r²SCAN+rVV10 run on ordered Hf₀.₄Zr₀.₄Ti₀.₂S₂ (R-3m, No. 166) (remark: doubtful: it includes the strain energy of another functional's geometry) finished: formation energy per atom = -1.49 eV atom⁻¹
PBEsol+U run on SnRu₂PbO₆ (P4/mmm, No. 123) finished: magnetization M = 0.29 μ_B/atom
TPSS run on ordered Hf₁.₅Zr₁.₅N₂O₃ (Cm, No. 8) (remark: doubtful) finished: directionally averaged hole effective mass (harmonic mean) = 1.322 m0
rev-vdW-DF2 run on GeBi₄Te₇ (P-3m1, No. 164), +1% (0001) biaxial strain finished: average volume per atom = 33.6 Å3/atom
SevenNet-0 (machine-learned potential) run on MoReC2Se2 (P2/m) (remark: doubtful: it relaxed to a cell whose proportions differ from the given one's by over 8%) finished: average volume per atom = 16.3 Å3/atom
PBE+D3(BJ) run on TaNbS4 (P-3m1), -1.2% uniaxial strain along [1-100] finished: average volume per atom = 18.2 Å3/atom
PET-OMat-S (machine-learned potential) run on Sn₄Ni₃Co₃S₄ (Cm, No. 8), +1.6% (001) biaxial strain finished: ΔE vs. the undeformed cell = 3.484 meV/atom, mean in-plane stress σ∥ (positive = tensile) = 2.090 GPa
r²SCAN0 run on ordered Ge₀.₅Si₀.₅O₂ (Cmmm, No. 65), +3% strain along the [010] axis, no transverse cell relaxation finished: computed Eg^dir = 5.990 eV